First-principles data

Zr3Se, (110)-oriented slab, t ≈ 8 Å, outermost Zr atoms replaced with Ti by PBEsol → workfunction 3.55 eV